Simulation summary

Within transition-state theory on r2SCAN+rVV10 (no better than guessing on published processes), the initial uptake of HfCl4 after the inhibitor bis(dimethylamino)dimethylsilane (100 Pa; a layer with a one-molecule gap in each cell wherever it stays) on amorphous WO3 (a proxy for native W oxide) versus amorphous SiO2 at OH surface densities of 4.1 and 4.1 nm⁻² respectively (p_precursor = 10 Pa) (remark: this method missed its lab check on sticking probabilities; first steps on ideal surfaces, not a film's selectivity; one patch of a glass that a learned potential made; the slab has a lower form; this approach missed its lab check on selectivity; uptake on SiO2 may be too high; uptake on oxidised W may be too high) is found to have a base-10 logarithm of the oxidized-W-to-SiO2 uptake rate ratio at 150 °C of 0.1, a base-10 logarithm of the oxidized-W-to-SiO2 uptake rate ratio at 250 °C of 0.5 and a base-10 logarithm of the oxidized-W-to-SiO2 uptake rate ratio at 350 °C of 1.1. Within transition-state theory on r2SCAN+rVV10, the reaction O-H* + MoO2Cl2 → O-MoO2Cl* + HCl at a full inhibitor layer of (3-aminopropyl)triethoxysilane (bound by APTES + H* → SiC7H18NO2* + C2H6O; 1.4 per nm²) on amorphous SiO2 surface with an OH density of 4.1 nm⁻² (surface cell area 1.45 nm², p = 10 Pa) (remark: not checked against measurements; an unconfirmed saddle; one patch of a glass that a learned potential made; the separated products may be too high; the slab has a lower form; with estimated vibrations) is found to have a log₁₀ of the net reaction rate per surface site (s⁻¹) at 250 °C, side reactions ignored of -2.1, a log₁₀ of the net reaction rate per surface site (s⁻¹) at 400 °C, side reactions ignored of -1.9 and a log₁₀ of the net reaction rate per surface site (s⁻¹) at 550 °C, side reactions ignored of -1.8. Substitutional Mg on the Si site in beta-silicon nitride (P63/m, No. 176) (charge -1, spin 1/2, about Cs symmetry, nucleus: N with 3 Si at 1.72 to 1.74 Å, 2.76 Å from the atom with the most spin, mean of 2 alike) was studied in DD-PBE0 on HSE06 geometries, where its a_iso(¹⁴N) equals 0.85 MHz, its ¹⁴N anisotropic hyperfine constant b (A∥ = a + 2b) equals 1.29 MHz, its C_Q(¹⁴N) equals -2.34 MHz and its site spin magnetisation (Voronoi-cell integration) equals 0.018 electrons. Mn substituting for Cu at the (101)[010] symmetric tilt grain boundary in θ-CuAl2 (1.08 solute atoms per nm²) was studied in DFT (LDA) (remark: a lower structure of the clean boundary exists; the solute's site lies off the boundary plane; the functionals differ on the solute's moment), where its manganese solute magnetic moment equals 1.13 μ_B. Within B3LYP-D4/C-PCM with no outer waters, C9H8NO⁺ in aqueous solution (singlet, protonated at phenolic O and ring N; ligand, in any protonation state: 8-hydroxyquinolinate) is found to have a highest normal-mode frequency (harmonic) of 3759 1/cm. wz-ZnO with Sc and compensating vacancies on 4.17% and 2.08% of the cation lattice sites, respectively (stress-free, one Zn45Sc2O48 SQS, homogeneous ferroelectric reversal along the path through the layered-hexagonal nonpolar reference) was studied in r2SCAN+rVV10, where its transition-state cell volume normalised by the number of cation sites equals 22.55 Å³, its c/a ratio at the transition state equals 1.304 and its computed E_g (at the transition state) equals 1.48 eV. Within DFT-PBEsol, tetragonal (P42/nmc) Hf0.5Zr0.5O2 with Bi on 12.5% of the cation sites and compensating vacancies on 3.12% of the O sites (stress-free, one quasi-random Hf14Zr14Bi4O62 cell) (remark: not checked against measurements; the tetragonal cell is distorted, and is tetragonal only on average) is found to have an orientationally averaged ε_∞ of 5.61. Si2H6 adsorbed on Si-terminated TaSi2(10-12) precovered with 6.5 I per nm² (in-plane cell area 1.53 nm²) was studied in r2SCAN+rVV10//rev-vdW-DF2 (remark: the same calculation in rev-vdW-DF2 missed its lab check on clean surfaces; the surface itself rearranges; an adsorbed state may be short-lived; an adsorbate has partly split; it may split as it lands; the search may have missed a lower arrangement of the layer; it binds differently on the clean surface), where its adsorption energy difference from the bare surface (positive if weaker) equals 1.21 eV. Within HSE06 (relaxed in HSE06), fluorine interstitial (F_i) in low-density amorphous InGaZnO4, density 4.75 g/cc (site occupied as fluoride at defect charge -1, F shared by two Zn cations 1.94 and 2.05 Å away, electron chemical potential at the CBM, ½F2 reference state) (remark: a learned potential made the glass; not checked against measurements; one site in one model) is found to have a defect formation energy E^f[X^q] for q = -1 of -3.14 eV. Within RPBE//r2SCAN+rVV10, the reaction C2H2(g) → C2H2* (addition to dangling bonds; one C atom bonds to each site) at an atom of a step's edge and the lower terrace's nearest (bare C and bare Si) on otherwise H-covered 4H-SiC(0001) with bilayer steps (2.62 nm² cell) (remark: not checked against measurements) is found to have a reaction energy from separated reactants to product of -4.04 eV. H atom transfer from adsorbed SiH2Br2 to the Si-terminated Mo3Si(110) surface, leaving SiHBr2* was studied in optB88-vdW//rev-vdW-DF2 (remark: the same calculation in rev-vdW-DF2 missed its lab check; it probably has a faster way to split), where its E_a from the adsorbed reactant equals 0.13 eV and its transition-state energy referenced to the vapour-phase reactant equals -1.43 eV. Within ωB97M-V//ωB97X-D3(BJ), the gas-phase dissociation 1,3-C4H6⁺ → CH2CHCHCH⁺ (rearranged) + H (parent molecule: 1,3-butadiene) (remark: not checked against measurements) is found to have an energy change on dissociation at 0 K of 2.85 eV. the gas-phase ion-pair formation e⁻ + Si(OtBu)2 → Si(OtBu)⁺ + OtBu⁻ + e⁻ was studied in PBE0-D3(BJ)//ωB97X-D3(BJ) (remark: not checked against measurements), where its thermodynamic threshold (T = 0 K) equals 8.89 eV. the gas-phase ion-pair formation e⁻ + Zn(NMe2)2 → Zn(NMe2)⁺ + NMe2⁻ + e⁻ was studied in r2SCAN-D4//ωB97X-D3(BJ) (remark: not checked against measurements), where its thermodynamic threshold (T = 0 K) equals 9.49 eV. Within r2SCAN + T-matrix and Boltzmann transport, substitutional P on the Hf site in monoclinic hafnium oxide (P21/c, No. 14) (q = -1, P relaxed off-site, no electron–phonon scattering, defect density 1e20 cm⁻³, isotropic average) (remark: this method missed its lab check on dopants that give free carriers; the defect's scattering is probably a little low; the host's anharmonic force constants fit less well than usual) is found to have a relative reduction in κ_ph (300 K) of 16 % and an extra thermal resistivity at T = 300 K of 15 m K/kW. Within CCSD(T)//ωB97X-D3(BJ), the gas-phase dissociative electron attachment e⁻ + AlCl2(OiPr) → AlCl2⁻ + OiPr (remark: not checked against measurements) is found to have a thermodynamic threshold (T = 0 K) of 2.67 eV. Within DFT (LDA), HfO2:Pb (Pca2₁, 9.38% cation-site substitution, 4.69% of O sites vacant for charge balance) (unstressed, one Hf29Pb3O61 SQS, uniform polarization inversion, SA-type oxygen displacement across the cation planes, Pbcm structure on the path) (remark: the same calculation in r2SCAN+rVV10 missed its lab check; real films switch at far lower fields) is found to have a forward intrinsic coercive field (maximum-slope estimate from the switching path) of 16.6 MV/cm and an intrinsic E_c from the steepest slope of the path (backward) of 18.8 MV/cm. An inhibitor layer of acetic acid (bound by AcOH + OH* → C2H3O2* + H2O) on amorphous Al2O3 with 7.2 OH per nm² (1.11 nm² cell) was studied in ωB97M-V//r2SCAN+rVV10 (remark: r2SCAN+rVV10 missed its lab check on layers' densities and losses; one patch of a glass that a learned potential made; the slab has a lower form), where its ΔE per molecule added, θ = 0 → 0.9 nm⁻² equals -0.88 eV, its ΔE per molecule added, θ = 0.9 → 1.8 nm⁻² equals -0.68 eV, its ΔE per molecule added, θ = 1.8 → 2.7 nm⁻² equals -0.82 eV, its ΔE per molecule added, θ = 2.7 → 3.6 nm⁻² equals -0.25 eV and its ΔE per molecule added, θ = 3.6 → 4.5 nm⁻² equals 0.32 eV. Within ωB97M-V/SMD//B3LYP-D4, the second transition state in the aqueous oxidation of the Ge-Si bond of GeH2(OH)-SiH3 (a cluster model of SiGe) by H2O2 (3 further explicit waters, etchant at 1 mol/L, multistep oxidation; at this point: Ge-O forms, Ge-Si breaks, O-O breaks and 2 H transfers) is found to have a Wiberg bond index of the Ge–Si bond to the leaving group of 0.43, a partial charge on the central Ge from IAO population analysis of 0.39 e, a charge of the departing Si atom in the intrinsic atomic orbital basis of 0.83 e and a Wiberg bond order of the Ge–O bond being formed of 0.15. Within r2SCAN-D4//ωB97X-D3(BJ), gaseous W(OH) (name: hydroxotungsten) (remark: not checked against measurements; a ground state's spin is unsure) is found to have an ionization energy without geometry relaxation of 7.08 eV, an adiabatic ionization energy of 7.03 eV, a vertical EA of 0.93 eV and an EA_ad of 1.01 eV. Within a collision-limit estimate on r2SCAN-D4//PBE0-D3(BJ), the gas-phase reaction Ir(MeCp)(cod) → Ir(MeCp) + cod (cod: 1,5-cyclooctadiene) (remark: not checked against measurements) is found to have a log10 of an upper bound on the high-pressure rate constant in s⁻¹ at 200 °C of -32.7, a log10 of an upper bound on the high-pressure rate constant in s⁻¹ at 300 °C of -23.2 and a log10 of an upper bound on the high-pressure rate constant in s⁻¹ at 400 °C of -16.6. the product complex of the gas-phase ligand exchange MoO2F2 + AlI3 → MoO2FI + AlFI2 (singlet) was studied in PW6B95-D3(BJ)//ωB97X-D3(BJ) (remark: not checked against measurements), where its H(298 K) − ΣH(free reactants, 298 K) equals -144.0 kJ/mol. The reaction [C5H7O2]* + Mo(MeCp)(CO)2(NO) → [C5H7O2]Mo(MeCp)(CO)(NO)* + CO (Mo(MeCp)(CO)2(NO) = dicarbonyl(methylcyclopentadienyl)(nitrosyl)molybdenum) at a full inhibitor layer of acetylacetone (enol) (bound by Hacac → C5H7O2* + ½ H2; 3.4 per nm²), less one molecule per cell, on pristine TiN(100) (A = 1.78 nm² per cell) was studied in r2SCAN+rVV10 (remark: an unconfirmed saddle), where its Mo–O distance of the forming or breaking bond in the activated complex equals 2.41 Å and its Mo–C distance of the forming or breaking bond in the activated complex equals 2.57 Å. Within r2SCAN-D4//ωB97X-D3(BJ), the gas-phase dissociative electron attachment e⁻ + C2HF3 → CHF=CF + F⁻ (parent molecule: trifluoroethylene) (remark: not checked against measurements) is found to have a thermodynamic threshold (T = 0 K) of 2.06 eV. In-substituted 3C-SiC (F-43m, 0.926% of the C sublattice, dopant concentration 4.5×10²⁰ cm⁻³) (periodically doped with neutral impurities, r2SCAN cell parameters from before doping, excluding SOC) was studied in DFT (r2SCAN) (remark: not checked against measurements; one dopant per cell can't show mixed charge states), where its host-band free-carrier density normalised to the dopant density equals 0.00. Within r2SCAN+rVV10, one Cr atom on free-standing monolayer GaS with one S vacancy in the upper face (at the transition state for passing through) is found to have an E_def of the sheet of 5.01 eV. Within ωB97M-V/SMD//B3LYP-D4 with 12 explicit outer waters, the aqueous species Cd(HO2)(H2O)5⁺ (octahedral, singlet, ligand bound by 1 O, protonated at O; ligand, in any protonation state: peroxide) is found to have a total outer-water charge (IAO) of 0.32 e. Within r2SCAN + harmonic transition-state theory, a Si_3≡Si• defect near the interface of the HfO2/SiO2/Si(001) stack (0.4 Å into the Si from interface 1, the upper (001) face of Si against SiO2, total charge +1, reaction: Si-H + H on an anion → bare Si + H2) (remark: one path at one site in one model; the reactants have a lower arrangement; only H's modes are counted; no tunnelling; the same calculation in HSE06 missed its lab check) is found to have a forward-rate isotope ratio, H over D, at T = 125 °C of 5.7 and a forward-rate isotope ratio, H over D, at T = 400 °C of 3.0. Within rev-vdW-DF2, the loss of one H atom from adsorbed CH2CH2OH to the Pt(111) surface, leaving CH2CHOH* and H* is found to have a stretched C-H bond length in the TS geometry (bond breaking) of 1.65 Å, a magnitude of the TS imaginary frequency with the slab atoms held fixed of 570 1/cm, a net QTAIM charge on the adsorbate in the transition state of 0.28 e and a zero-point energy contribution to the forward activation barrier of -0.19 eV. a (100)-oriented TiO2/SiO2 superlattice in the rutile structure (7/1 cation-layer stacking, stress-free P2/m structure, axes of ideal rutile, monodomain, clamped-cell response at 0 K) was studied in r2SCAN+rVV10 with PBEsol's Born charges and ε∞ (remark: this method missed its lab check; undoped rutile TiO2 comes out much too soft), where its mean out-of-plane relative permittivity over a field sweep of ±1 MV cm⁻¹ equals 77.6, its ΔP_⊥ at an out-of-plane field of 1 MV/cm equals 6.78 μC cm⁻² and its energy-storage density W at E = 1 MV/cm (E ⊥ layers) equals 3.36 J/cm³. Within hybrid DFT (HSE06), near-interfacial V_O in an amorphous Al2O3/InGaZnO4 bilayer, both layers amorphous (distance to interface 1 = 1.5 Å, in a-InGaZnO4, nearest neighbors 1 × Ga, 2 × In) (remark: one site in one model; the carrier is trapped on other atoms nearby) is found to have a M_tot (spin) for charge state +1 of 1 μ_B, a shortest distance between neighboring atoms across the vacancy, Ga-In, charge state +1 of 3.98 Å and a Hirshfeld spin on the main spin-bearing atom, In, q = +1 of 0.40 μ_B. the initial complex of AlCl3 with SiH2I2 on the gas-phase ligand-exchange pathway to AlCl2I + SiH2ClI (multiplicity: singlet) was studied in PW6B95-D3(BJ)//ωB97X-D3(BJ) (remark: not checked against measurements), where its H(298 K) − ΣH(free reactants, 298 K) equals -50.2 kJ/mol.